{"compound": "CaCo₂Ga₂B", "space_group": "P4/mmm", "method": "r2SCAN meta-GGA", "L* value": 67, "colour parameter a*": 7, "b* coordinate in CIELAB colour space": -2, "chroma (C*ab)": 8}
{"compound": "ScHfRuAl", "space_group": "P4mm", "method": "r2SCAN meta-GGA", "L* value": 80, "colour parameter a*": -1, "b* coordinate in CIELAB colour space": 1, "chroma (C*ab)": 1}
{"compound": "MgRh₈", "space_group": "I4/mmm", "method": "r2SCAN meta-GGA", "L* value": 90, "colour parameter a*": 1, "b* coordinate in CIELAB colour space": 2, "chroma (C*ab)": 2}
{"compound": "BaRh₃Ge₆", "space_group": "Cmcm", "method": "r2SCAN meta-GGA", "L* value": 73, "colour parameter a*": 1, "b* coordinate in CIELAB colour space": -1, "chroma (C*ab)": 1}
{"compound": "AgPdTe4", "space_group": "P2/m", "method": "r2SCAN+rVV10", "L* value": 89, "colour parameter a*": 0.00, "b* coordinate in CIELAB colour space": 1, "chroma (C*ab)": 1}
{"compound": "Rh₃Bi₂S₂", "space_group": "C2/m", "method": "r2SCAN meta-GGA", "L* value": 77, "colour parameter a*": 0.00, "b* coordinate in CIELAB colour space": 3, "chroma (C*ab)": 3}
{"compound": "Ca₃AuSn₃Ge₂", "space_group": "P6̄2m", "method": "r2SCAN meta-GGA", "L* value": 79, "colour parameter a*": 1, "b* coordinate in CIELAB colour space": -1, "chroma (C*ab)": 1}
{"compound": "SnBiSb₂", "space_group": "P4/mmm", "method": "r2SCAN+rVV10", "L* value": 96, "colour parameter a*": 0.00, "b* coordinate in CIELAB colour space": -1, "chroma (C*ab)": 1}